{"compound": "wurtzite Al0.75Sc0.25N with Be on 4.17% of the cation sites and O on 4.17% of the anion sites", "system": "stress-free, one quasi-random Al34Sc12Be2N46O2 cell, single domain", "method": "r²SCAN+rVV10", "remark": "not checked against measurements", "elastic constant C11 [GPa]": 318, "elastic constant C12 [GPa]": 143, "elastic constant C13 [GPa]": 127, "elastic constant C33 [GPa]": 241, "elastic constant C44 [GPa]": 105}
{"compound": "Mg-Si co-doped wurtzite AlN with 8.33% Mg and 8.33% Si on the cation sites", "system": "(0001) film at +3% biaxial strain, one quasi-random Al40Mg4Si4N48 cell, single domain", "method": "LDA", "remark": "not checked against measurements", "elastic constant C11 [GPa]": 328, "elastic constant C12 [GPa]": 100, "elastic constant C13 [GPa]": 110, "elastic constant C33 [GPa]": 256, "elastic constant C44 [GPa]": 122}
{"compound": "wurtzite AlN with La on 8.33% of the cation sites", "system": "(0001) film at 0% biaxial strain, one quasi-random Al44La4N48 cell, single domain", "method": "r²SCAN+rVV10", "remark": "not checked against measurements", "elastic constant C11 [GPa]": 337, "elastic constant C12 [GPa]": 137, "elastic constant C13 [GPa]": 109, "elastic constant C33 [GPa]": 337, "elastic constant C44 [GPa]": 98}
{"compound": "wurtzite AlN with Mg on 16.7% of the cation sites and Hf on 16.7% of the cation sites", "system": "(0001) film at +2% biaxial strain, one quasi-random Al32Mg8Hf8N48 cell, single domain", "method": "PBEsol", "remark": "not checked against measurements", "elastic constant C11 [GPa]": 275, "elastic constant C12 [GPa]": 124, "elastic constant C13 [GPa]": 120, "elastic constant C33 [GPa]": 155, "elastic constant C44 [GPa]": 105}
{"compound": "polar orthorhombic (Pca21) Hf0.5Zr0.5O2 with Ba on 3.12% of the cation sites and compensating vacancies on 1.56% of the O sites", "system": "(001) film at -1% biaxial strain, one quasi-random Zr16Hf15BaO63 cell, single domain, axis 1 the long one and 3 along the polarization as counted from fluorite", "method": "r2SCAN", "remark": "not checked against measurements", "elastic constant C11 [GPa]": 392, "elastic constant C22 [GPa]": 370, "elastic constant C33 [GPa]": 383, "elastic constant C23 [GPa]": 128, "elastic constant C13 [GPa]": 117, "elastic constant C12 [GPa]": 156}
{"compound": "Ca-Ti co-doped wurtzite GaN with 16.7% Ca and 16.7% Ti on the cation sites", "system": "(0001) film at -2% biaxial strain, one quasi-random Ga32Ca8Ti8N48 cell, single domain", "method": "r²SCAN+rVV10", "remark": "not checked against measurements", "elastic constant C11 [GPa]": 277, "elastic constant C12 [GPa]": 143, "elastic constant C13 [GPa]": 119, "elastic constant C33 [GPa]": 277, "elastic constant C44 [GPa]": 59}
{"compound": "Li-Sc co-doped wurtzite ZnO with 4.17% Li and 4.17% Sc on the cation sites", "system": "stress-free, one quasi-random Zn44Li2Sc2O48 cell, single domain", "method": "r2SCAN", "remark": "not checked against measurements", "elastic constant C11 [GPa]": 199, "elastic constant C12 [GPa]": 121, "elastic constant C13 [GPa]": 107, "elastic constant C33 [GPa]": 199, "elastic constant C44 [GPa]": 38}
{"compound": "polar orthorhombic (Pca21) Hf0.5Zr0.5O2 with Al on 6.25% of the cation sites and compensating vacancies on 1.56% of the O sites", "system": "(111) film at +1% biaxial strain, one quasi-random Hf15Zr15Al2O63 cell, single domain, axis 1 the long one and 3 along the polarization as counted from fluorite", "method": "PBEsol", "remark": "not checked against measurements", "elastic constant C11 [GPa]": 294, "elastic constant C22 [GPa]": 361, "elastic constant C33 [GPa]": 374, "elastic constant C23 [GPa]": 123, "elastic constant C13 [GPa]": 90, "elastic constant C12 [GPa]": 112}
{"compound": "Zr-doped wurtzite AlN with Zr on 6.25% of cation sites and charge-compensating vacancies on 2.08% of cation sites", "system": "(0001) film at -2% biaxial strain, one quasi-random Al44Zr3N48 cell, single domain", "method": "r²SCAN+rVV10", "remark": "not checked against measurements", "elastic constant C11 [GPa]": 400, "elastic constant C12 [GPa]": 170, "elastic constant C13 [GPa]": 118, "elastic constant C33 [GPa]": 354, "elastic constant C44 [GPa]": 103}
{"compound": "calcium-doped HfO2 in the polar Pca2_1 phase, Ca on 3.12% of cation sites with compensating V_O on 1.56% of O sites", "system": "(001) film at -1% biaxial strain, one quasi-random Hf31CaO63 cell, single domain, axis 1 the long one and 3 along the polarization as counted from fluorite", "method": "LDA", "remark": "not checked against measurements", "elastic constant C11 [GPa]": 442, "elastic constant C22 [GPa]": 406, "elastic constant C33 [GPa]": 413, "elastic constant C23 [GPa]": 147, "elastic constant C13 [GPa]": 148, "elastic constant C12 [GPa]": 192}
{"compound": "wurtzite GaN with Zn on 16.7% of the cation sites and Si on 16.7% of the cation sites", "system": "(0001) film at +2% biaxial strain, one quasi-random Ga32Zn8Si8N48 cell, single domain", "method": "r²SCAN+rVV10", "remark": "not checked against measurements", "elastic constant C11 [GPa]": 319, "elastic constant C12 [GPa]": 104, "elastic constant C13 [GPa]": 93, "elastic constant C33 [GPa]": 355, "elastic constant C44 [GPa]": 98}
{"compound": "Hf0.5Zr0.5O2 (Pca2₁) doped with Ti at 9.38% of the cation sublattice", "system": "stress-free, one quasi-random Zr15Hf14Ti3O64 cell, single domain, axis 1 the long one and 3 along the polarization as counted from fluorite", "method": "r²SCAN+rVV10", "remark": "not checked against measurements", "elastic constant C11 [GPa]": 280, "elastic constant C22 [GPa]": 374, "elastic constant C33 [GPa]": 365, "elastic constant C23 [GPa]": 106, "elastic constant C13 [GPa]": 59, "elastic constant C12 [GPa]": 95}